Simulation summary

r²SCANh gives Ba2GeO4 [Fddd] (on the lattice of Ba2SiO4) a computed lowest direct bandgap of 5.426 eV.

HSE gives B3PAsSb [P3m1] (-2.25% biaxial strain in the (0001) plane, other dimensions held) a computed lowest direct bandgap of 2.628 eV, an energy difference ΔE with respect to the unstrained lattice of 17.64 meV/atom and an average in-plane stress (tensile positive) of -9.146 GPa.